Compound; System; Theory; Remark; Band position (harmonic approximation) [cm⁻¹]
bare Ru(0001); band of the scissor of CH2 bonded to C and three Ru (one mode per cell) at the reacting site before the step Et* + H* → C2H6 (earlier: C2H6 dissociates at a bond to H), 1.0 nm² cell; DFT-PBEsol; such values missed their lab check in r2SCAN+rVV10; 1046